Simulation summary

surface reaction BH$_3$(ads) + F(ads) → BH$_2$(ads) + HF(ads) on Ru(0001) bearing 11.8 preadsorbed F per nm², slab area 1.02 × 10⁻¹⁴ cm² per cell | RPBE//rev-vdW-DF2 (remark: only an estimate, as no saddle converged; it binds differently on the clean surface) | ΔΔE_TS (covered − clean, each vs. gas phase): 3.62 eV
surface reaction H$_2$O* → OH* + H* over Ir(111) at a Me-amd coverage of 2.5 per nm², 1.61 nm² cell, Me-amd: N,N'-dimethylacetamidinate | optB88-vdW//rev-vdW-DF2 (remark: the same calculation in rev-vdW-DF2 missed its lab check on clean surfaces' barriers; it binds differently on the clean surface; the clean surface's cell may differ in width) | ΔΔE_TS (covered − clean, each vs. gas phase): -0.05 eV